Simulation summary

Hf₂TiGeO₈ (P2, #3) by MACE-MPA-0 (machine-learned potential) => HfTiO₄–HfGeO₄ mixing energy (P2/c endmembers as reference) -2.155 meV/atom